Calculated properties

amorphous InGaZnO<sub>4</sub>, Ga atom (neighbours O at 1.89, 1.94, 1.97 and 1.97 Å; H at 1.69 Å; nearest metal In at 3.00 Å; 1.69 Å from the defect) at an O vacancy holding one H (charge +1; as H on metal; the missing O was bonded to 2 In, 1 Ga and 1 Zn; nearest metals Ga at 2.0 Å, In at 2.3 Å, Zn at 2.3 Å, In at 2.4 Å and Zn at 3.3 Å) | DFT-r2SCAN (remark: not checked against measurements; a learned potential made the glass; without the cell's charged background, about 0.2 eV higher per unit of positive charge; with the core hole its sign may differ) | ΔE<sub>B</sub>(Ga 1s, initial state) with respect to the pristine-film Ga average 0.70 eV | initial-state Ga 1s core-level binding energy shift relative to the same atom in the defect-free structure 0.29 eV